Simulation summary

Task: estimate the r2SCAN+rVV10 result for La4GeSbTe2 in P2/m.
Answer: maximum ρλ over the transport axes 35.2 ×10⁻¹⁶ Ω m²